{"formula": "Bi3ScO6", "sg": "P21/c", "xc": "r²SCAN", "remark": "without LO-TO splitting", "maximum zone-center phonon frequency (no LO-TO splitting) [cm-1]": 558}